r²SCAN predicts that a Si dangling bond (backed by three Si, a model of the Pb1 centre) with added O near the interface of SiO2/Si(001) interface (in the silicon, 0.7 Å away from interface 2) (remark: one site in one model; the site was built around H, so may be tight; a lower structure may be missing; not checked against measurements) has an energy required to remove the O atom to a free neutral atom at fixed defect charge -1 of 5.66 eV, an energy required to remove O as a free atom with E_F at the center of the Si bandgap of 5.35 eV and a dissociation energy to release a free O atom with the Fermi level at the CBM of Si (positive if bound) of 5.66 eV.
HISS predicts that a Si dangling bond (backed by one Ge, one O and one Si) with added O near the interface of HfO2/SiO2 on Si0.75Ge0.25(001) strained to Si (0.6 Å into the Si0.75Ge0.25 from interface 1, the upper (001) face of Si0.75Ge0.25 against SiO2) (remark: one site in one model; the site was built around H, so may be tight; a lower structure may be missing; not checked against measurements) has an energy required to remove the O atom to a free neutral atom at fixed defect charge 0 of 5.12 eV.
HSE gives an N vacancy with added O near the interface of SiO2 on the polar faces of GaN (1.3 Å into the GaN from interface 1, the Ga face, (0001), of GaN against SiO2) (remark: one site in one model; the defect moves or rebonds away from this site; includes a wider rearrangement of the stack; its rebonding leaves an atom further out short of a bond; not checked against measurements) an O binding energy E_b (free-atom reference, E_F at the GaN VBM, positive = bound) of 3.38 eV and a binding energy relative to an isolated O atom with the Fermi level at midgap of GaN (positive = bound) of 6.59 eV.